HSE06 gives an AgCd2GaTe4(110) slab in No. 121 (AgGaTe2 termination above Te, from the bulk band edges) a CBM depth below vacuum of 4.16 eV.

r²SCAN predicts that a TbRhO3(001) slab in No. 62 (2 O termination above O, from the bulk band edges) (remark: 4f levels left out) has a CBM depth below vacuum of 3.77 eV.

r2SCAN+rVV10 with HSE06 band edges predicts that a selenium-on-bromine antisite defect in Ba2AsSe3Br in No. 62 (remark: further charges may be stable) has a (0/-1) CTL above the VBM of 0.48 eV and a (0/-1) CTL below the CBM of 2.11 eV.

r2SCAN with HSE06 band edges predicts that hydrogen in an interstitial position in BaPd(SO4)2 in No. 12 (under the most favorable growth conditions for the defect) has an E_form at the VBM (q = +1) of -0.56 eV, an E_form at the VBM (q = 0) of 1.46 eV and an E_form at the VBM (q = -1) of 4.63 eV.

r2SCAN with HSE06 band edges gives substitutional magnesium on the aluminum site in ordered In0.75Al0.25P in No. 215 a (0/-1) CTL above the VBM of 0.08 eV and a (0/-1) CTL below the CBM of 1.92 eV.

HSE06 gives an AgBi2F12(101) slab in No. 2 (F termination above F and F, from the bulk band edges) an IP of 10.71 eV.

r2SCAN+rVV10 gives the (110) surface of C12H16CaK2N12O16 in C2/m (ending in 2 H over 2 O) a theoretical surface band gap of 4.79 eV.

r²SCAN gives the (001) surface of PbPt2O4 in P-1 (ending in half a plane of Pt over Pb) a specific surface energy of 1.27 J m⁻².

r2SCAN with HSE06 band edges predicts that substitutional molybdenum on the titanium site in tetragonal barium titanate (remark: further charges may be stable; By its imaginary polar vibration the perfect crystal would distort at 0 K, and these numbers are for the undistorted form) has a zero-phonon transition energy for hole capture by the q = +1 defect of 2.47 eV, a relaxation energy E_rel (hole capture, initial charge +1) of 0.87 eV, an average phonon energy for hole capture in charge state +1 of 76 meV, a lower bound to the Huang-Rhys S factor for hole capture at a centre in charge state +1 of 11.4, a classical hole capture barrier from the configuration coordinate diagram (initial charge +1) of 0.73 eV and a free-to-bound emission peak (radiative hole capture, initial q = +1) of 1.59 eV.

r²SCAN gives the (0001) surface of SiB6 in R-3m (ending in Si over 3 B and, on the other side, ending in 3 B over 3 B) an averaged surface energy E_surf of 2.13 J m⁻² and an average of the principal surface stresses (mean of both faces, tension positive) of -1.7 N/m.

r²SCAN predicts that Ba3RuO7 in No. 127 has a heat of formation of -2.01 eV per atom.

r²SCAN predicts that the (110) surface of Ba3Pt4Al4 in Cmcm (ending in Ba over Pt) has a Ba surface-atom displacement along the outward normal, referenced to the slab center of -0.12 Å.